Computed values

Task: estimate the HSE06 result for Sc4P2SbAsO16 (space group Immm, no. 71).
Answer: computed Eg^dir 2.747 eV and optical transition energy (median) 10.74 eV

Q: What does GW (G₀W₀@PBE) give for Tl3AsSeS2 (space group Cm, no. 8)?
A: The computed Eg^dir is 1.445 eV.

Q: What does RS-DDH give for BiAlCl6 (space group R-3)?
A: The computed Eg^dir is 4.978 eV.

Task: estimate the TASK result for HgCd7S6Se2 (space group P3m1, no. 156).
Answer: computed Eg^dir 1.517 eV

Q: What does r²SCANh give for SnCa6SiO2 (space group P4/mmm, no. 123) ((110) plane strained biaxially by +2.4%, remaining dimensions unchanged)?
A: The computed Eg^dir is 0.480 eV.

Task: estimate the HSE06 result for Sc6SeTe8 (space group P3m1, no. 156).
Answer: computed Eg^dir 1.818 eV

Q: What does TPSSh give for Mg2SiO4 (space group P-3m1, no. 164)?
A: The computed Eg^dir is 6.007 eV and the optical transition energy (median) is 13.65 eV.
Measurements on Mg2SiO4 (forsterite, Pnma) find an optical gap of 7.5 eV (single crystal, onset of absorption, possibly excitonic, band gap may be higher, optical transmission).

Q: What does DSH give for ScInTeS5 (space group P1) (on the lattice of InGaTeS5)?
A: The computed Eg^dir is 2.636 eV.